Calculated properties

When LuV4Cu3O12 (space group Im-3) is calculated with PET-OMat-S (machine-learned potential) (remark: without LO-TO splitting), the highest Γ-point phonon frequency is 610 cm-1.
We ran EAM (force field) on TiCu3Al8 (space group C222) (at 6 GPa) (remark: doubtful: it relaxed to a cell whose proportions differ from the given one's by over 8%) and found that its mean atomic volume is 15.6 Å³ per atom.